We ran SevenNet-0 (machine-learned potential) on ThOs2Si2 (I4/mmm) (-1.5% uniaxial strain along [001]) and found that its lowest Γ-point phonon frequency excluding acoustic modes (imaginary reported as negative) is 58.44 cm-1.
We ran MACE-MPA-0 (machine-learned potential) on InAgO (P-42m) (remark: doubtful: it relaxed to a cell whose proportions differ from the given one's by over 8%) and found that its lowest Γ-point phonon frequency excluding acoustic modes (imaginary reported as negative) is -75.82 cm-1.